First-principles data

At the r²SCAN+rVV10 level, the reaction O-GaEt2* + H2O2 → O-GaEt(OEt)* + H2O (oxidant's insertion; following O-H* + GaEt3 → O-GaEt2* + C2H6; the grafted Ga is bonded to one O and one OH of the surface) on α-cristobalite SiO<sub>2</sub>(101) with a single-silanol density of 4.9 nm⁻² (slab area 1.63 nm² per cell) shows a highest occupied level of the slab relative to the vacuum level before the reaction of -6.14 eV, an energy of the slab's lowest unoccupied state relative to the vacuum level before reaction of -1.47 eV, a vacuum-aligned highest occupied eigenvalue of the slab in the final state without any gas-phase product of -6.65 eV and a slab LUMO energy relative to vacuum after the reaction step (any gaseous product removed) of -1.37 eV.